{"compound": "Si vacancy with added 2 H near the interface of nitrided SiO2 on 4H-SiC(11-20)", "system": "depth 2.2 Å in 4H-SiC, interface 1", "method": "HISS", "remark": "one site in one model; a metastable level in HSE06; the defect moves or rebonds away from this site; includes a wider rearrangement of the stack; the same calculation in HSE06 missed its lab check", "(+2/+1) charge transition level above the VBM of 4H-SiC [eV]": 0.81}